Q: What does rev-vdW-DF2//r²SCAN+rVV10 give for the reaction O-[C3H9Si]* + HfCp(NMe2)3 → O-Hf(C5H5)(NMe2)2* + [C3H9Si]NMe2 (HfCp(NMe2)3 = (cyclopentadienyl)tris(dimethylamido)hafnium) at a full inhibitor layer of (dimethylamino)trimethylsilane (bound by SiMe3(NMe2) + H* → SiC3H9* + C2H7N; 2.8 per nm²), less one molecule per cell, on amorphous SiO2 with 4.1 OH per nm² (1.45 nm² cell) (remark: not checked against measurements; one patch of a glass that a learned potential made; the slab has a lower form)?
A: The transition-state energy (relative to the separated reactants) is 2.07 eV, the activation barrier (from the adsorbed state) is 2.76 eV, the reaction energy (from the separated reactants to the adsorbed products) is 1.07 eV and the reaction energy (from the separated reactants to the separated products) is -0.08 eV.

Task: estimate the r²SCAN+rVV10 result for the reaction Hf-O + NH3 → Hf-NH2 + H-O of one molecule with one Hf-O bond in HfO2 in the amorphous state (at one 1.92 Å bond picked for a low transition state and for a low product, with the attacked Hf bonded to 7 O, and the leaving O to 2 Hf at an angle of 113° to the bond) (remark: barely checked against measurements; a learned potential made the glass; other bonds change too; probably about 0.2 eV too low, to judge by coupled cluster on molecules; the search is unsure in glasses with a metal; the attacked bond doesn't fully break).
Answer: transition-state energy (relative to the free gas and the empty glass) 0.02 eV

Q: What does r²SCAN+rVV10 give for the reaction Hf(NMe2)4 → C8H23HfN4* + H* (by C-H scission; Hf(NMe2)4 = tetrakis(dimethylamido)hafnium) at a full inhibitor layer of chlorotrimethylsilane (bound by SiMe3Cl → SiC3H8Cl* + ½ H2; 1.9 per nm²), less one molecule per cell, on Ru(0001) (clean surface) (1.57 nm² cell) (remark: not checked against measurements; the inhibitors move aside, over an unknown barrier; the reference layer relaxed to a lower form)?
A: The transition-state energy (relative to the separated reactants) is -2.08 eV, the activation barrier (from the adsorbed state) is 0.39 eV, the shift of the transition-state energy by the inhibitor (inhibited less uninhibited surface, each at its best site) is 1.50 eV and the reaction energy (from the separated reactants to the adsorbed products) is -2.86 eV.

Q: What does optB88-vdW//r²SCAN+rVV10 give for the reaction [C2H5O]* + Hf(NMe2)4 → NMe2* + [C2H5O]Hf(NMe2)3 (Hf(NMe2)4 = tetrakis(dimethylamido)hafnium) at a full inhibitor layer of ethanol (bound by EtOH → C2H5O* + ½ H2; 5.4 per nm²), less one molecule per cell, on Co(0001) (clean surface) (1.47 nm² cell) (remark: not checked against measurements; an unconfirmed saddle; the reference layer relaxed to a lower form)?
A: The transition-state energy (relative to the separated reactants) is 0.80 eV and the activation barrier (from the adsorbed state) is 1.63 eV.

Q: What does rev-vdW-DF2//r²SCAN+rVV10 give for the reaction [C6H5N]H* + SiH3(NiPr2) → [C6H5N]SiH3* + HNiPr2 (SiH3(NiPr2) = (diisopropylamino)silane) at a full inhibitor layer of aniline (bound by aniline → C6H6N* + ½ H2; 2.6 per nm²) on Mo(110) (clean surface) (1.54 nm² cell) (remark: not checked against measurements; an unconfirmed saddle)?
A: The transition-state energy (relative to the separated reactants) is 1.15 eV and the activation barrier (from the adsorbed state) is 1.68 eV.

Q: What does optB88-vdW//r²SCAN+rVV10 give for the reaction MoOCl4 → MoOCl3* + Cl* at a full inhibitor layer of acetic acid (bound by AcOH → C2H3O2* + ½ H2; 7.4 per nm²), less one molecule per cell, on W(110) (clean surface) (1.48 nm² cell) (remark: not checked against measurements; the inhibitors move aside, over an unknown barrier; the top may be a constrained point on the way into the layer)?
A: The transition-state energy (relative to the separated reactants) is -0.72 eV.

Q: What does rev-vdW-DF2//r²SCAN+rVV10 give for the reaction [C4H12NSi]* + MoCl5 → Cl* + [C4H12NSi]MoCl4* at a full inhibitor layer of (dimethylamino)trimethylsilane (bound by SiMe3(NMe2) → SiC4H12N* + CH3*; 0.9 per nm²) on bare amorphous Al2O3 surface (1.11 nm² cell) (remark: not checked against measurements; from a constrained structure, not a true saddle; one patch of a glass that a learned potential made; the true top may be higher)?
A: The transition-state energy (relative to the separated reactants) is 0.37 eV and the activation barrier (from the adsorbed state) is 1.65 eV.

Q: What does PBE0-D3(BJ) on r²SCAN+rVV10 geometries give for the reaction Si-O + NH3 → Si-NH2 + H-O of one molecule with one Si-O bond in amorphous SiO2 (OH/Si = 1/6, modeled as Si36O75H6) (at one 1.62 Å bond picked as typical, with the attacked Si bonded to 4 O, and the leaving O to 2 Si at an angle of 137° to the bond) (remark: barely checked against measurements; the glass is a bond-switching model; probably about 0.2 eV too low, to judge by coupled cluster on molecules)?
A: The transition-state energy (relative to the free gas and the empty glass) is 1.54 eV and the activation barrier (from the molecule's lowest state beside the bond) is 1.68 eV.

Q: What does optB88-vdW//r²SCAN+rVV10 give for the reaction Ru(PhEt)(Et-chd) → Ru(PhEt)* + Et-chd (Ru(PhEt)(Et-chd) = (1-ethyl-1,4-cyclohexadiene)(ethylbenzene)ruthenium) at a full inhibitor layer of butanal (bound by butanal → C4H8O*; 0.9 per nm²) on amorphous Si3N4 surface with 4.3 NH2 nm⁻² and 4.3 NH nm⁻² (1.16 nm² cell) (remark: not checked against measurements; from a constrained structure, not a true saddle; its edge-sharing tetrahedra may be unusually reactive; one patch of a glass that a learned potential made; the slab has a lower form)?
A: The transition-state energy (relative to the separated reactants) is 0.30 eV, the activation barrier (from the adsorbed state) is 1.60 eV and the shift of the transition-state energy by the inhibitor (inhibited less uninhibited surface, each at its best site) is -0.64 eV.

Task: estimate the rev-vdW-DF2//r²SCAN+rVV10 result for the reaction Ru(tmm)(CO)3 → Ru(tmm)(CO)2* + CO (Ru(tmm)(CO)3 = tricarbonyl(trimethylenemethane)ruthenium) at a full inhibitor layer of aniline (bound by aniline + OH* → C6H6N* + H2O; 2.7 per nm²) on amorphous TiO2 with 4.1 OH per 100 Å² of surface (1.46 nm² cell) (remark: not checked against measurements; from a constrained structure, not a true saddle; one patch of a glass that a learned potential made).
Answer: transition-state energy (relative to the separated reactants) 0.95 eV, activation barrier (from the adsorbed state) 1.75 eV and shift of the transition-state energy by the inhibitor (inhibited less uninhibited surface, each at its best site) -0.10 eV

Task: estimate the r²SCAN on r²SCAN+rVV10 geometries result for the reaction Na-O + H2O → Na-OH + H-O of one molecule with one Na-O bond in Na2Si2O5 in the amorphous state (at one 2.23 Å bond picked as typical, with the attacked Na bonded to 5 O, and the leaving O to 1 Si and 3 Na at angles of 97°, 97° and 134° to the bond) (remark: barely checked against measurements; a learned potential made the glass; other bonds change too; probably about 0.2 eV too low, to judge by coupled cluster on molecules; the search is unsure in glasses with a metal; the attacked bond doesn't fully break).
Answer: transition-state energy (relative to the free gas and the empty glass) 0.76 eV

Q: What does rev-vdW-DF2 on r²SCAN+rVV10 geometries give for the reaction Si-H + HF → Si-F + H2 of one molecule with one Si-H bond in amorphous Si40C44H60 (SiC:H, [H] = 42 at.%) (at one 1.48 Å bond picked as typical, with the attacked Si bonded to 1 H and 3 C, and the leaving H to 1 Si) (remark: barely checked against measurements; the glass is a bond-switching model; probably about 0.2 eV too low, to judge by coupled cluster on molecules)?
A: The transition-state energy (relative to the free gas and the empty glass) is 1.44 eV and the activation barrier (from the molecule's lowest state beside the bond) is 1.74 eV.

Q: What does optB88-vdW//r²SCAN+rVV10 give for the reaction Ru(tmm)(CO)3 → Ru(tmm)(CO)2* + CO* (Ru(tmm)(CO)3 = tricarbonyl(trimethylenemethane)ruthenium) at a full inhibitor layer of pyridine (bound by pyridine → C5H4N* + ½ H2; 4.7 per nm²) on Cu(111) (clean surface) (1.48 nm² cell) (remark: not checked against measurements; a higher saddle may lie on the way; a surface atom is drawn up, over an unknown barrier; an unconfirmed saddle)?
A: The transition-state energy (relative to the separated reactants) is 1.92 eV, the activation barrier (from the adsorbed state) is 2.53 eV and the shift of the transition-state energy by the inhibitor (inhibited less uninhibited surface, each at its best site) is 1.96 eV.

Q: What does PBE0-D3(BJ) on r²SCAN+rVV10 geometries give for the reaction Hf-O + NH3 → Hf-NH2 + H-O of one molecule with one Hf-O bond in HfSiO4 in the amorphous state (at one 2.16 Å bond picked as typical, with the attacked Hf bonded to 7 O, and the leaving O to 3 Hf at angles of 90° and 147° to the bond) (remark: barely checked against measurements; a learned potential made the glass; other bonds change too; probably about 0.2 eV too low, to judge by coupled cluster on molecules; the search is unsure in glasses with a metal; the attacked bond doesn't fully break)?
A: The transition-state energy (relative to the free gas and the empty glass) is 1.18 eV.

Task: estimate the rev-vdW-DF2 on r²SCAN+rVV10 geometries result for the reaction Si-C + H2 → Si-H + H-C of one molecule with one Si-C bond in a-SiCN:H with 39 at.% H (modeled as Si36N22C28H54) (at one 1.95 Å bond picked for a low transition state, with the attacked Si bonded to 2 N and 2 C, and the leaving C to 1 H and 3 Si at angles of 85°, 108° and 122° to the bond) (remark: barely checked against measurements; the glass is a bond-switching model; probably about 0.2 eV too low, to judge by coupled cluster on molecules).
Answer: transition-state energy (relative to the free gas and the empty glass) 1.78 eV and activation barrier (from the molecule's lowest state beside the bond) 1.93 eV

Task: estimate the rev-vdW-DF2//r²SCAN+rVV10 result for the reaction Mo(C6H6)2 → C12H11Mo* + H* (by C-H scission, on the surface's metal atoms) on bare TiN(100) surface (1.16 nm² cell) (remark: r2SCAN+rVV10 missed its lab check on barriers; a structure isn't fully relaxed).
Answer: transition-state energy (relative to the separated reactants) 0.48 eV

Task: estimate the rev-vdW-DF2 on r²SCAN+rVV10 geometries result for the reaction Si-CH3 + CH3OH → Si-OCH3 + CH4 of one molecule with one Si-CH3 bond in OSG (SiCOH) with two methyl groups per three Si atoms (modeled as Si27C18O45H54) (mean over 3 typical bonds) (remark: barely checked against measurements; the glass is a bond-switching model; probably about 0.2 eV too low, to judge by coupled cluster on molecules).
Answer: transition-state energy (relative to the free gas and the empty glass) 1.76 eV and activation barrier (from the molecule's lowest state beside the bond) 1.97 eV

Q: What does r²SCAN on r²SCAN+rVV10 geometries give for the reaction Si-O + NH3 → Si-NH2 + H-O of one molecule with one Si-O bond in CH2-bridged OSG (SiCOH) with CH2 at 25% of the bridging sites (modeled as Si32C16O48H32) (at one 1.62 Å bond picked for a low transition state, with the attacked Si bonded to 4 O, and the leaving O to 2 Si at an angle of 135° to the bond) (remark: barely checked against measurements; the glass is a bond-switching model; probably about 0.2 eV too low, to judge by coupled cluster on molecules)?
A: The transition-state energy (relative to the free gas and the empty glass) is 1.38 eV and the activation barrier (from the molecule's lowest state beside the bond) is 1.37 eV.

Task: estimate the ωB97M-V//r²SCAN+rVV10 result for the reaction O-[C3H9Si]* + HfCl4 → O-HfCl3* + [C3H9Si]Cl at a full inhibitor layer of (dimethylamino)trimethylsilane (bound by SiMe3(NMe2) + H* → SiC3H9* + C2H7N; 3.9 per nm²), less one molecule per cell, on amorphous Ta2O5 with 4.7 OH per nm² (1.27 nm² cell) (remark: not checked against measurements; one patch of a glass that a learned potential made; the slab has a lower form).
Answer: transition-state energy (relative to the separated reactants) 0.95 eV, activation barrier (from the adsorbed state) 1.93 eV, reaction energy (from the separated reactants to the adsorbed products) 0.11 eV and reaction energy (from the separated reactants to the separated products) -0.06 eV

Q: What does HSE06-D3(BJ)//r²SCAN+rVV10 give for the reaction Ru(tmm)(CO)3 → Ru(tmm)(CO)2* + CO (Ru(tmm)(CO)3 = tricarbonyl(trimethylenemethane)ruthenium) at a full inhibitor layer of butanal (bound by butanal + H* → C4H9O*; 3.0 per nm²), less one molecule per cell, on hydroxylated monoclinic ZrO2(-111), with 4.5 bridging OH per nm² (1.33 nm² cell) (remark: not checked against measurements)?
A: The transition-state energy (relative to the separated reactants) is 0.93 eV, the activation barrier (from the adsorbed state) is 1.97 eV, the shift of the transition-state energy by the inhibitor (inhibited less uninhibited surface, each at its best site) is 0.22 eV, the reaction energy (from the separated reactants to the adsorbed products) is 0.70 eV and the reaction energy (from the separated reactants to the separated products) is 0.58 eV.